{"compound": "amorphous InGaZnO4 with a low mass density of 4.75 g cm⁻³", "system": "O atom (bonded to 2 Ga and 2 Zn; 3.62 Å from the defect) at interstitial H (charge +1; as a hydroxyl; nearest metals Ga at 2.4 Å, Ga at 2.6 Å, Zn at 2.7 Å, Zn at 2.9 Å and In at 3.2 Å)", "method": "r2SCAN meta-GGA", "remark": "not checked against measurements; a learned potential made the glass; without the cell's charged background, about 0.2 eV higher per unit of positive charge; with the core hole its sign may differ", "initial-state O 1s binding energy relative to the average for oxygen in the defect-free film [eV]": 1.02, "initial-state contribution to the O 1s binding energy shift, referenced to the same atom with no defect present [eV]": 0.27}
{"compound": "Si(100)-(2×1), with one Cl on each dimer atom, then modified (Cl replaced by F: 5.1 per nm²)", "system": "recoil ejection of F from the surface, kick along the outward normal to the F atom, which has 1 F-Si bond to the surface and lies 0.42 Å below the highest atom, 1.18 nm² cell at 0 K", "method": "r2SCAN meta-GGA", "remark": "on a coarse k-mesh that may miss the band edges", "theoretical pre-kick E_gap of the slab [eV]": 1.47}
{"compound": "C", "space_group": "Fd-3m", "system": "interstitial Li", "method": "DD-RSH-CAM", "remark": "the carriers may be the host's own; a lower state may be missing; this method missed its lab check", "donor level (+/0) above E_v [eV]": 4.92, "donor level (+/0) below E_c [eV]": 0.63}
{"compound": "N at the Rh(111)/TaN(0001) coincidence interface with Ta-terminated WC-type TaN", "system": "solute coverage 1 atom per 1.00 nm², 16:13 coincidence cell, 13.9° rotation, TaN strained 1.5% and 1.5%", "method": "r2SCAN meta-GGA", "remark": "not checked against measurements; an idealized interface, with no sites tried inside the TaN", "energy change on moving the solute from an interstitial site in bulk Rh to the most stable segregation site [eV]": -2.34}
{"compound": "MeSH adsorbed on hydroxylated monoclinic ZrO2(-111), with 4.5 bridging OH per nm²", "system": "undissociated, 0.75 molecules/nm²", "method": "r²SCAN+rVV10", "remark": "at best metastable, as a reacted form is lower in r2SCAN+rVV10", "surface deformation energy [eV]": 0.10, "adsorbate preparation energy [eV]": 0.01, "interaction energy of adsorbate and substrate frozen in their adsorbed geometries [eV]": -0.99, "nonlocal correlation contribution to the adsorption energy (dispersion) [eV]": -0.26, "change in vibrational zero-point energy (ZPE) due to adsorption [eV]": 0.05, "highest harmonic wavenumber of the adsorbate [cm^-1]": 3142}
{"compound": "wurtzite Al0.75Sc0.25N with La on 16.7% of the cation sites", "system": "(0001) film at -3% biaxial strain, one quasi-random Al28Sc12La8N48 cell", "method": "r²SCAN+rVV10", "average Bader charge of Al [e]": 2.48, "average Bader charge of La [e]": 1.78, "average Bader charge of Sc [e]": 1.86, "average Bader charge of N [e]": -2.21}
{"compound": "Ru in place of one Si atom 1.9 Å below the Co/Si-terminated CoSi2(110) surface", "method": "rev-vdW-DF2", "vertical position of Ru above the clean surface's outermost atoms [Å]": -1.80, "Ru displacement from the ideal lattice site [Å]": 0.07, "closest ruthenium–cobalt contact distance [Å]": 2.33, "closest ruthenium–silicon contact distance [Å]": 2.61, "Bader charge on Ru [e]": -0.14, "maximum host-atom displacement Δr_max [Å]": 0.10}
{"compound": "SiO2(101) (α-cristobalite, single SiOH: 4.9 nm⁻²)", "system": "surface O atom (bonded to Si, and to Hf of the adsorbate; 0.3 Å below the adsorbate-free surface's top heavy atom) beside the adsorbed product of the step O-HfCl3* + tBuOH → O-HfCl2(OtBu)* + HCl (earlier: HfCl4 binds at O-H and loses Cl as HCl), θ = 0.61 nm⁻²", "method": "r²SCAN+rVV10", "remark": "the product may have lower forms", "O-Si bond distance [Å]": 1.61, "d(O–Hf_ads) [Å]": 1.93}
{"compound": "HF on Si-terminated NbSi2(10-12)", "method": "optB88-vdW//rev-vdW-DF2", "remark": "the same calculation in rev-vdW-DF2 missed its lab check", "ΔE_ads (negative for stable adsorption) [eV]": -0.23}
{"compound": "fluorine interstitial defect in a-In-Zn-O, In/Zn = 1/1", "system": "fluoride site at q = -1, bond lengths F–Zn 2.04 and 2.11 Å, F–In 2.10 Å, E_F at the CBM, referenced to ½F2", "method": "r2SCAN meta-GGA", "remark": "a learned potential made the glass; not checked against measurements; one site in one model", "E_f (q = -1) [eV]": -3.24}
{"compound": "the gas-phase ion-pair formation e⁻ + AlH2(NEt2) → AlH(NEt2)⁺ + H⁻ + e⁻", "method": "PBE0-D3(BJ)//ωB97X-D3(BJ)", "remark": "not checked against measurements", "thermochemical threshold at 0 K [eV]": 8.95}
{"compound": "Gd,Ti-codoped m-ZrO2 (P21/c), 12.5% Gd and 6.25% Ti per cation site, compensating V_O on 3.12% of O sites", "system": "σ = 0, single SQS configuration, Zr26Gd4Ti2O62", "method": "r²SCAN+rVV10", "remark": "not checked against measurements; the polar phase is strongly distorted", "energy relative to the polar orthorhombic Pca2_1 phase [meV per formula unit]": -4.3}
{"compound": "the gas-phase dissociative electron attachment e⁻ + HfCl2(NMe2) → HfCl(NMe2)⁻ + Cl", "method": "CCSD(T)//ωB97X-D3(BJ)", "remark": "not checked against measurements", "thermochemical threshold at 0 K [eV]": 4.53}
{"compound": "reaction Rh(C2H4)2(Cp)* + O* → Rh(cyclo[CCHCHCHCH])(C2H4)2* + OH* on Rh(211)", "method": "RPBE//rev-vdW-DF2", "E_act vs. separately adsorbed reactants [eV]": 1.76}
{"compound": "surface reaction cyclo[C(CH2)CCHCHCH](ads) → cyclo[C(CH2)CCCHCH](ads) + H(ads) on ScSi(010) with Sc/Si termination (cell with c < a < b)", "method": "rev-vdW-DF2", "remark": "this method missed its lab check", "intrinsic activation energy of the surface step, from the adsorbed reactant [eV]": 1.44}
{"compound": "ion-pair production in the gas phase (e + ZrOCl2 → ZrCl2⁺ + O⁻ + e)", "method": "ωB97M-V//ωB97X-D3(BJ)", "remark": "not checked against measurements", "thermochemical threshold at 0 K [eV]": 13.28}
{"compound": "I-doped ZnO (P63mc, 2.78% of O sites substituted, 1.2×10²¹ cm⁻³)", "system": "periodic neutral impurities, r2SCAN lattice of the undoped host, spin-orbit coupling neglected", "method": "LAK on r²SCAN geometries", "remark": "the same calculation in HSE06 missed its lab check", "optical band gap widening of the undoped host with the same number of electrons in the rigid-band model [eV]": 1.319, "m*_opt (undoped host, rigid bands, same electron concentration) [mₑ]": 0.469, "unscreened ħω_p (undoped host, rigid bands, same electron concentration) [eV]": 1.86}
{"compound": "Al2SiO5 (amorphous)", "system": "reaction Al-O + HF → Al-F + H-O of one molecule with one Al-O bond, for a single typical 1.8 Å bond, target Al 4-fold coordinated by O, leaving O attached to 1 Si and 2 Al at 92° and 138° to the bond", "method": "r²SCAN on r²SCAN+rVV10 geometries", "remark": "barely checked against measurements; a learned potential made the glass; other bonds change too; probably about 0.2 eV too low, to judge by coupled cluster on molecules; the search is unsure in glasses with a metal", "E_TS (vs. free gas + empty glass) [eV]": 1.28, "E_a (from the molecule's lowest state next to the bond) [eV]": 0.47}
{"compound": "MoF5", "space_group": "C2/m", "method": "r²SCAN+rVV10//rev-vdW-DF2", "remark": "not checked against measurements; has imaginary modes; open d shells are described poorly without a U", "harmonic-phonon reaction free energy for formation from solid Mo and F2 gas (200 °C, 1 bar) [eV atom⁻¹]": -2.384, "harmonic-phonon reaction free energy for formation from solid Mo and F2 gas (300 °C, 1 bar) [eV atom⁻¹]": -2.323, "harmonic-phonon reaction free energy for formation from solid Mo and F2 gas (400 °C, 1 bar) [eV atom⁻¹]": -2.262}
{"compound": "an isolated pair of neutral Ba and La atoms", "system": "lowest electronic state found, spin-unrestricted", "method": "scalar-relativistic r²SCAN", "excess of α over β electrons at an interatomic distance of 1.4 Å": 5, "excess of α over β electrons at an interatomic distance of 1.5 Å": 5, "excess of α over β electrons at an interatomic distance of 1.6 Å": 5, "excess of α over β electrons at an interatomic distance of 1.8 Å": 3, "excess of α over β electrons at an interatomic distance of 2 Å": 3, "excess of α over β electrons at an interatomic distance of 2.2 Å": 3}
{"compound": "the gas-phase silylation Ir(acac)(CO)2 + SiH4 → Ir(SiH3)(CO)2 + Hacac", "system": "Hacac: acetylacetone (enol), acac: acetylacetonate", "method": "r²SCAN-D4//ωB97X-D3(BJ)", "remark": "not checked against measurements", "heat of reaction ΔH at 298 K [kJ mol⁻¹]": 134.0}
{"compound": "sinoite (disilicon dinitride oxide)", "system": "point defect V_O, overall spin moment 1 μB when the defect charge is -1, 0 μB when it is -2", "method": "r2SCAN meta-GGA", "remark": "a lower electronic state was found; such values missed their lab check", "0 K emission peak width (FWHM) for capture of a VBM hole by the -2 charge state [eV]": 0.73}
{"compound": "gas-phase dissociative electron attachment e⁻ + MgCp(SMe) → MgCp⁻ + SMe", "method": "r²SCAN-D4//ωB97X-D3(BJ)", "remark": "not checked against measurements", "thermochemical threshold at 0 K [eV]": 2.38}
{"compound": "IrCl(CO)3_ads + Si(CH3)3_ads → Ir(CO)3_ads + SiCl(CH3)3_ads over Ir(111)", "method": "rev-vdW-DF2", "remark": "this method missed its lab check", "E_act vs. separately adsorbed reactants [eV]": 1.30}
{"compound": "gaseous InCl(NMe2)2", "system": "name: chlorobis(dimethylamido)indium", "method": "ωB97M-V without VV10//ωB97X-D3(BJ)", "remark": "not checked against measurements", "electronic contribution to the mean static polarizability [Å^3]": 18.0}
{"compound": "ZrCp(NMe2)3 adsorbed on hydroxylated anatase TiO2(001), with 4.7 terminal OH per nm²", "system": "coverage 0.78 per nm², reacted: ZrC11H24N3 (with H from the surface, on O)", "method": "rev-vdW-DF2//r²SCAN+rVV10", "remark": "not checked against measurements; the real surface's reconstruction is left out; other products may be lower", "reactive adsorption energy E_ads vs. gas-phase adsorbate (more negative = stronger binding) [eV]": -1.90}
{"compound": "cubic Au (gold)", "space_group": "Fm-3m, cubic", "system": "free-standing 4.05 nm thick (111) film, 17-layer slab", "method": "PBEsol on rescaled r²SCAN geometries", "density of states at the Fermi level [states/(eV atom)]": 0.289}
{"compound": "alpha-aluminum oxide", "space_group": "R-3c, rhombohedral", "system": "point defect N_O, charge +2, spin 1/2, about C1 symmetry, nucleus: O with 4 Al at 1.85 to 2.01 Å, 2.41 Å from the atom with the most spin", "method": "HSE06 hybrid DFT", "isotropic hyperfine interaction with the oxygen-17 nucleus [MHz]": -15.2, "¹⁷O anisotropic hfi parameter (A∥ − a)/2 [MHz]": -14.4, "¹⁷O quadrupolar coupling constant C_Q [MHz]": 2.22, "nuclear quadrupole coupling asymmetry η": 0.12, "Voronoi spin population of the atom [electrons]": 0.080, "site-projected net spin of s character (PAW sphere) [electrons]": 0.002}
{"compound": "hexagonal CaPt5", "space_group": "P6/mmm, hexagonal", "method": "r²SCAN with spin–orbit coupling + Boltzmann transport", "remark": "the same calculation in r2SCAN missed its lab check", "EMFP at 295 K, ∥ a (ρλ product / phonon-limited resistivity) [nm]": 5.96, "electron mean free path λ along c at 295 K, from the ρλ product and the phonon-limited resistivity [nm]": 5.80, "current-weighted electron mean free path along the a axis at 295 K [nm]": 6.67, "electron mean free path along [001], weighted by contribution to the current, at 295 K [nm]": 6.22}
{"compound": "Mo(110) surface with a 1/2 ML (2×1) oxygen overlayer in threefold sites", "system": "surface Mo atom (bonded to O and 10 Mo, and to O and C of the adsorbate; 1.1 Å below the adsorbate-free surface's top heavy atom) beside intact adsorbed Mo(CO)6, θ = 0.89 nm⁻²", "method": "r²SCAN ΔSCF on r²SCAN+rVV10 geometries", "remark": "its lab check passed, but had no case like this; at best metastable, as a reacted form is lower", "E_B(Mo 3d5/2) (E_F = 0, calibrated to one experimental line) [eV]": 228.29, "XPS chemical shift of Mo 3d5/2 from the substrate component [eV]": 0.39, "Mo 3d5/2 CLS in the initial-state approximation, relative to the substrate peak [eV]": 0.52, "ΔBE_final(Mo 3d5/2) vs. substrate peak [eV]": -0.13}
{"compound": "amorphous multicomponent oxide with In, Ga and Zn cations in a mole ratio of 1:3:6", "system": "Ga atom (bonded to 4 O at 1.84 to 1.91 Å) (the higher in coupling of 2 such), sample 3, generated by quenching, no defect introduced", "method": "r2SCAN meta-GGA", "remark": "such values missed their lab check; a learned potential made the glass", "nuclear quadrupole coupling constant C_Q of ⁷¹Ga [MHz]": 12.1, "asymmetry parameter of the nuclear quadrupole interaction": 0.14}
{"compound": "extra calcium atom in amorphous hydrogenated silicon carbide (a-SiC:H) with H content of 42%", "system": "charge state q = 0, lowest-energy site per supercell, averaged over supercells", "method": "r2SCAN meta-GGA", "remark": "the glass is a bond-switching model", "net spin moment [μB]": 0}